Simulation summary

TaVCo6 (space group P-6m2)
functional: DFT (LDA)
density of states within about 0.2 eV of the Fermi energy: 0.950 states/eV per atom